Computed values

compound  case  functional  remark  result
the reaction SiH(CH3)3* → Si(CH3)3* + H* on Ru(0001) precovered with 11.8 F per nm²  1.02 nm² cell  harmonic transition-state theory on optB88-vdW//rev-vdW-DF2  the same calculation in rev-vdW-DF2 missed its lab check on clean surfaces' barriers; the barrier may be too high, as the path starts above the reactants' lowest state; may be too fast, as any rise to the separated fragments isn't counted  log10 k_fwd (s⁻¹) at 200 °C 0.8; log10 k_fwd (s⁻¹) at 300 °C 2.9; log10 k_fwd (s⁻¹) at 400 °C 4.4
H₂O₂* → 2 OH* on Cl-precovered Ir(111) (7.8 Cl/nm²)  simulation cell of 1.03 nm² in the surface plane  harmonic transition-state theory on optB88-vdW//rev-vdW-DF2  the same calculation in rev-vdW-DF2 missed its lab check on clean surfaces' barriers; the layer rearranges into a higher form than its reference, and a lower one may exist; the saddle has no imaginary mode on a rigid slab; the search may have missed a lower arrangement of the layer; the saddle is mainly another motion than the bond's breaking  log10 k_fwd (s⁻¹) at 200 °C 11.1; log10 k_fwd (s⁻¹) at 300 °C 11.4; log10 k_fwd (s⁻¹) at 400 °C 11.6; log10 of the reverse rate constant in s⁻¹ at 300 °C, per site at unit coverages -5.5